tetragonal KBaNpO4 in I4mm by r2SCAN+U -> enthalpy of formation -2.99 eV atom⁻¹
tetragonal Li2CuF4 in P4122 by r2SCAN+U -> enthalpy of formation -2.62 eV atom⁻¹